Calculated properties

interstitial Si near the interface of HfO2/SiO2 on Si(001), 2.2 Å into the amorphous SiO2 from interface 2, the first interface of SiO2 with HfO2, bonded to 4 O at charge +2, bonded to 2 O at charge 0 / DFT (r2SCAN) (remark: one site in one model; shallow levels aren't counted; includes a wider rearrangement of the stack; the defect moves or rebonds away from this site; its depth differs with its charge) / preferred charge state for a Fermi level at the Si valence-band edge 2 e / thermodynamically stable charge state for E$_{F}$ at the Si CBM 0.00 e